Sc13Ag13S2O24 [P-1], close pair
functional: r2SCAN
energy change ΔE on forming the pair from isolated defects: -0.203 eV

Al3TiTa11C9 [Cm], dopants on nearby sites
functional: r2SCAN
remark: doubtful: the reference from which the result counts may be unsound
energy change ΔE on forming the pair from isolated defects: 0.399 eV